First-principles data

1. O vacancy decorated with 2 H atoms near the amorphous Al$_2$O$_3$/amorphous InGaZnO$_4$ interface, a-Al$_2$O$_3$ side of interface 2, d = 2.0 Å: DFT-r2SCAN (remark: one site in one model; a lower structure may be missing; the passivant doesn't stay bonded at the defect; includes a wider rearrangement of the stack; an unsure charge correction; its depth differs with its charge; not checked against measurements) interstitial-H binding energy (positive if bound) relative to 2 separate H_i 5.2 Å into amorphous Al$_2$O$_3$, Fermi energy at the a-InGaZnO$_4$ VBM -0.58 eV, interstitial-H binding energy (positive if bound) relative to 2 separate H_i 5.2 Å into amorphous Al$_2$O$_3$, Fermi energy at the a-InGaZnO$_4$ gap center -0.58 eV, interstitial-H binding energy (positive if bound) relative to 2 separate H_i 5.2 Å into amorphous Al$_2$O$_3$, Fermi energy at the a-InGaZnO$_4$ CBM -0.58 eV